DFT results

PBEsol run on GaNi2Sb in Pmn21, #31, +2.4% biaxial strain in the (001) plane finished: distance from antimony to the furthest atom in its first coordination sphere = 2.641 Å, strain along the (001) plane normal = -4.108 %
MACE-MPA-0 (machine-learned potential) run on LaNaO6Sn2 in P4/mmm, #123, at 12 GPa finished: V/N = 12.7 Å³/atom